We ran HSE on the B1 Ir1 (100) surface (No. 129) (film 8.5 angstroms in thickness) and found that its calculated energy band gap is 0.00 eV.